Simulation summary

crystal & case & functional & remark & activation barrier (from the adsorbed state) [eV] \\
\hline
H/Ru(0001) (θ = 1 ML, fcc hollows) & reaction MoOCl4 → MoCl4* + O*, lateral cell area: 1.01 nm² & r2SCAN+rVV10 & this method missed its lab check on barriers; crowded by its periodic images; the adsorbed molecule is an ion & 1.73 \\